Calculated properties

- InGaZnO₄ in the amorphous phase, O atom (bonded to 2 In and 1 Ga; 2.86 Å from the defect) at an O vacancy holding one H (charge -1; as H on metal; the missing O was bonded to 2 Ga and 1 Zn; nearest metals In at 2.0 Å, In at 2.1 Å, In at 2.4 Å, Ga at 2.8 Å and Ga at 3.5 Å): LAK on r²SCAN geometries (remark: such values missed their lab check; a learned potential made the glass; it may ionize in a larger cell; metals trap two of the electrons, and in HSE06 such forms are almost never as stable as charge +1) NQCC C_Q for ¹⁷O -4.40 MHz